Q: What does r²SCAN give for MgZr3Te6 [No. 148]?
A: The E_form is -1.05 eV per atom.